Simulation summary

bare monoclinic ZrO2(001), etch step *ZrCl3 + *O + HCl(g) → *ZrCl3-Cl + *O-H (HCl splitting its H-Cl bond; once the site has reacted with 3 HCl), 1.07 nm² cell by r²SCAN+rVV10 (remark: the surface is metastable, as it has a lower form) → calculated initial thin-slab band gap including surface states 3.95 eV
Mo(211) + 1.0 N/nm² (adsorbed on the bare surface), 0.97 nm² supercell by r²SCAN+rVV10 (remark: from a provisional projection; r2SCAN+rVV10's magnetism here may be an artefact) → ICOHP_avg,before of retained Mo–Mo back bonds for surface Mo that ends up bonded to 1 added N -2.40 eV, bond-averaged ICOHP for intact back bonds from surface Mo with 1 added N to neighboring Mo, after modification -2.03 eV
5-coordinated surface site of GaF3 (01-12), ligand transfer F* + Al(C2H5)3 → C2H5* + AlF(C2H5)2, which hands C2H5 to a top Ga atom (originally bonded to 5 F), 2.01 nm² supercell by transition-state theory on RPBE//r²SCAN+rVV10 (remark: r2SCAN+rVV10 missed its lab check on barriers; a lower path may exist) → log10 of the kinetic constant in s⁻¹ for the adsorbed molecule passing over the barrier at 150 °C 0.9, log10 of the kinetic constant in s⁻¹ for the adsorbed molecule passing over the barrier at 250 °C 3.2, log10 of the kinetic constant in s⁻¹ for the adsorbed molecule passing over the barrier at 350 °C 4.7
O interstitial at the asymmetric Σ27 (1 -4 1)/(-11 -4 5) grain boundary in bcc W (θ = 35.4°), stability rank 63 (of 88 sites, from the most stable down) by ML interatomic potential, 0.78 solute atoms per nm² of area by GGA-PBEsol (remark: not checked against measurements) → segregation energy vs. lowest-energy bulk site in W (E_seg < 0: bound) -0.90 eV
SiO2/Si(001) under 1.5% biaxial compressive strain, Si atom (bonded to 1 H at 1.52 Å and 4 O at 1.70 to 1.72 Å; bonded to the added H; 5.4 Å into the amorphous SiO2 from the interface) at interstitial H (charge -1; 5.1 Å into the amorphous SiO2 from the interface) in a stack by r²SCAN ΔSCF on HSE06 geometries (remark: atoms' shifts narrowly missed their lab check; one small model of the interface; the frozen core made Si's shifts 12% too large in test molecules) → Si 2p BE shift vs. the same atom without the defect -2.19 eV
non-crystalline In–Ga–Zn oxide with [In]:[Ga]:[Zn] = 1:2:1, Ga atom (bonded to 5 O; 3.68 Å from the defect) at an O vacancy (charge 0; the missing O was bonded to 2 Ga and 1 Zn; nearest metals Zn at 1.6 Å, Ga at 1.7 Å, Ga at 2.3 Å, Ga at 2.8 Å and Zn at 3.7 Å) by r²SCAN (remark: not checked against measurements; a learned potential made the glass; with the core hole its sign may differ) → Ga 1s binding energy shift without final-state effects, relative to the Ga average in the defect-free film 0.16 eV, initial-state ΔBE(Ga 1s) vs. the same atom without the defect 0.14 eV
Zr(NEtMe)4 adsorbed on bare β-Si3N4(0001), molecular adsorption, coverage 0.67 nm⁻² by HSE06-D3//r²SCAN+rVV10 (remark: not checked against measurements; partly dissociated, with a bond stretched by over 18%; the surface is metastable, as it has a lower form) → ΔE_ads (negative means binding) -8.78 eV
non-crystalline In–Ga–Zn oxide with [In]:[Ga]:[Zn] = 2:1:3, In atom (with a share of the trapped electrons; neighbours O at 2.17, 2.21 and 2.23 Å; nearest metal Zn at 2.85 Å; 1.56 Å from the defect) at an O vacancy holding one H (charge -1; as H on metal; the missing O was bonded to 1 In and 3 Zn; nearest metals In at 1.6 Å, Zn at 2.0 Å, Zn at 2.0 Å, Zn at 2.2 Å and Zn at 3.1 Å) by r²SCAN (remark: a learned potential made the glass; it may ionize in a larger cell; metals trap two of the electrons, and in HSE06 such forms are almost never as stable as charge +1) → increase in s-electron count within the atomic sphere relative to the same atom without the defect 0.20
AlN, (Ca_Al + Ga_Al) complex, charge 0, spin 1/2, about C1 symmetry, nucleus: N with 3 Al at 1.88 to 1.90 Å and 1 Ga at 1.91 Å, 2.85 Å from the atom with the most spin by PBEsol on HSE06 geometries → a_iso(¹⁴N) 1.79 MHz, axial part b of the ¹⁴N hyperfine interaction (A∥ = a_iso + 2b) 4.06 MHz, e²Qq/h (¹⁴N) 1.37 MHz, Voronoi spin population of the atom 0.076 electrons
thermal ALD of Co on Co(0001) from Co(iPr-amd)2, then O3, doses: 10 Pa for 2 s then 100 Pa for 10 s, with 5 s purges, iPr-amd: N,N'-diisopropylacetamidinate by a mean-field microkinetic model on r²SCAN+rVV10//rev-vdW-DF2 (worse than guessing on published processes) (remark: this model missed its lab check; the growth of metal is probably false, as such processes give oxides; the precursor already loosens a ligand as it lands; the model has no sink for the precursor's carbon, so any that stays limits growth; the precursor may be bound too weakly, as this method favours another spin; saturation is unsure, as dense layers rebuild the surface; no growth of Co, with solid Co3O4 favoured; that may be false, as this functional puts deposition too far uphill) → net number of Co atoms deposited per unit area per cycle at 100 °C 0.00 atoms/nm², net number of Co atoms deposited per unit area per cycle at 200 °C 0.00 atoms/nm²
gas-phase reaction Cr(PF3)4 → Cr(PF3)3 + PF3 by ωB97M-V//PBE0-D3(BJ) (remark: this method missed its lab check; unsure, as CCSD(T) disagrees; a ground state's spin is unsure) → ΔG_r at 500 K and 1 bar 9 kJ mol⁻¹, ΔG_r at 700 K and 1 bar -36 kJ mol⁻¹
GaN(0001) with three Cl for every four top Ga atoms, etch step *GaCl + HCl(g) → *GaCl-Cl + H (on 1 N), where Cl is shared with Ga and Ga (HCl splitting its H-Cl bond), initial bond lengths at one Ga site: Ga–N 1.94, 1.95, 1.97 Å, Ga–Cl 2.17 Å, cell area 1.05 nm² by ωB97M-V//r²SCAN+rVV10 (remark: not checked against measurements; a higher saddle may lie on the way; a lower path may exist; the polar slab has an unscreened field; the saddle covers only a later part of the step) → reaction barrier with respect to the adsorbed reactant 2.25 eV, energy of the TS referenced to the separated reactants 2.06 eV, overall activation barrier (maximum energy increase from any state to a subsequent one) 2.25 eV